Computed values

We ran r²SCAN on Ga-doped Σ7 (321)[-111] symmetric tilt grain boundary in bcc Mo (solute on the Mo site 1.8 Å away from the interface plane, boundary area of 0.93 nm² per solute atom) (remark: this method missed its lab check) and found that its energy of the segregated solute minus that of the solute on a substitutional site in bulk Mo is -0.62 eV.